A random mixed crystal of Cu2HgSiSeS3 [Pmn21] was studied in r²SCAN, where its heat of formation equals -0.45 eV per atom.
Within r²SCAN, a random mixed crystal of CaCuRhSi2 [I4/mmm] is found to have a heat of formation of -0.70 eV per atom.
Within r2SCAN+rVV10, a random mixed crystal of Sb1−xBix (x = 0.5) [R-3m] is found to have a heat of formation of 0.01 eV per atom.
Ti4TaC4 [I4/m] was studied in r²SCAN, where its heat of formation equals -0.90 eV per atom.
ordered GeTe0.8S0.2 [Imm2] was studied in r2SCAN+rVV10, where its heat of formation equals -0.04 eV per atom.
Within r2SCAN+rVV10, a random mixed crystal of Ca4Bi0.467As1.533O [I4/mmm] is found to have a heat of formation of -1.92 eV per atom.
Within r²SCAN, a random mixed crystal of AuxPt1−xAl2 (x = 0.476) [Fm-3m] is found to have a heat of formation of -0.74 eV per atom.
Within r2SCAN+rVV10, a random mixed crystal of AgGaTeS [I-42d] is found to have a heat of formation of -0.43 eV per atom.
Within r²SCAN, LaRhSn [P-62m] is found to have a heat of formation of -0.94 eV per atom.
Within r2SCAN+rVV10, ScOBr [Pmmn] is found to have a heat of formation of -3.08 eV per atom.
Ba2CoB6O12 [R-3] was studied in r2SCAN+U, where its heat of formation equals -2.76 eV per atom.
Within r²SCAN, Co2C [Pnnm] is found to have a heat of formation of 0.25 eV per atom. Experimentally, it has a formation enthalpy of 16.8 kJ/mol (298 K).